Cd2Mg2SeS3 (C2) was studied in HISS (remark: without LO-TO splitting), where its highest zone-center phonon equals 349 cm⁻¹.
Within PET-OMat-S (machine-learned potential), GaB4P5 (R3m) is found to have a bulk modulus of 126 GPa.
Within r²SCAN, Ca2MgPAs (Cmc21) is found to have a static dielectric constant of 14.5.
Within PBEsol+D3(BJ)-ATM, Na2YScTe4 (P2/m) is found to have a hole mass (harmonic mean over directions) of 0.276 m_e, a shear modulus (Hill average) of 23.59 GPa, a Young's modulus (Hill average) of 58.89 GPa, a highest zone-centre vibration of the computed cell of 232.8 cm⁻¹, a Poisson's ratio (Hill average) of 0.248 and a longitudinal speed of sound in a polycrystal of 3.699 km/s.
Within SevenNet-l3i5 (machine-learned potential), V6MoRh (Cmmm) (remark: without LO-TO splitting) is found to have a highest zone-center phonon of 241 cm⁻¹.
Within RS-DDH, Al3AsSb2 (I-4m2) (+3% [001] uniaxial strain, lateral dimensions fixed) is found to have a calculated smallest direct gap of 1.325 eV.
Within r²SCAN, Sc10CuAu (I4/mmm) (remark: doubtful: two programs disagree under PBEsol) is found to have a density of states within about 0.4 eV of the Fermi level of 0.993 states/eV per atom and a largest spin moment on one atom of 0.867 μB.
Ga3Al2BAs6 (P3m1) was studied in PET-OMat-S (machine-learned potential), where its lowest optical phonon at the zone centre (negative if imaginary) equals 39.89 cm⁻¹.
Within SevenNet-0 (machine-learned potential), TiW2Sb (P42/mmc) is found to have a shear modulus (Hill average) of 56.12 GPa, a Young's modulus (Hill average) of 155.0 GPa, an elastic constant C11 of 396.5 GPa, an elastic constant C12 of 142.6 GPa, an elastic constant C13 of 142.5 GPa and an elastic constant C33 of 322.6 GPa.
MgHg2Se2Te (Imm2) was studied in r2SCAN+rVV10, where its hole mass (harmonic mean over directions) equals 0.129 m_e.
Within HSE06, Au3Al (P4/mmm) (remark: doubtful) is found to have a mean Fermi velocity of 12.46 10⁵ m/s.
Ta5Cr (P-3m1) was studied in HSE03, where its elastic constant C33 equals 253.9 GPa, its elastic constant C44 equals 80.46 GPa, its Poisson's ratio (Hill average) equals 0.379, its longitudinal speed of sound in a polycrystal equals 4.184 km/s, its transverse speed of sound in a polycrystal equals 1.847 km/s and its elastic Debye temperature equals 241.1 K.
Sc2HfZrN2O4 (C2) was studied in HSE06, where its calculated smallest direct gap equals 3.933 eV.
Within r²SCAN, BaCaMo2N2 (P-4m2) is found to have a calculated band gap of 0.00 eV.
Within HSE06, L1₂-ordered Pd3Ag (remark: doubtful) is found to have a mean Fermi velocity of 3.972 10⁵ m/s.
Within PBEsol, Na2BeGeS4 (I-4) is found to have a formation energy of -0.91 eV per atom.
Cs2Li2MgZnS4 (C222) was studied in PBE0, where its bulk modulus equals 29 GPa.
Within TASK, Li2PtS2 (Cmc21) is found to have an electron effective mass of 0.70 electron masses.
Sr5CaMg2Ag4 (I4/mmm) was studied in PBEsol (remark: without LO-TO splitting), where its highest zone-center phonon equals 170 cm⁻¹.
SrPd2Sn (C2/m) was studied in PBEsol, where its volume equals 23.3 Å³ per atom.
Within HISS+SOC, SrCaPtCu (F-43m) (at the lattice parameters of SrCaPtAu) is found to have a density of states within about 0.2 eV of the Fermi level of 0.417 states/eV per atom and a mean Fermi velocity of 6.773 10⁵ m/s.
ZrReSi (P-62m) was studied in r2SCAN+D3(BJ)-ATM+SOC, where its formation energy equals -0.84 eV per atom.
Ga4As3Sb (R3m) was studied in B3LYP, where its calculated band gap equals 0.58 eV. In experiments on GaAs0.75Sb0.25 (alloy, F-43m), the band gap is 1.08 eV (film, 300 K, photoemission).
Ba3NF3 (Pm-3m) was studied in r2SCAN+D3(BJ), where its calculated smallest direct gap equals 0.913 eV.